DFT results

KBrF (I4/mmm)
functional: r2SCAN+rVV10
net magnetic moment μ: 0.0 Bohr magnetons per atom

LaAuGe (P63/mmc)
functional: PBE
volumetric mass density: 9.32 g cm⁻³
energy relative to competing phases: 7 meV per atom
cohesive energy: 4.55 eV/atom
density of states at the Fermi level: 0.30 per eV per atom

TlSr2GdTe4 (I4/mmm)
functional: r2SCAN
volumetric mass density: 6.00 g cm⁻³
energy relative to competing phases: 55 meV per atom
cohesive energy: 3.93 eV/atom

KNiO2 (C2/c)
functional: r2SCAN
atomic volume: 18 Å3/atom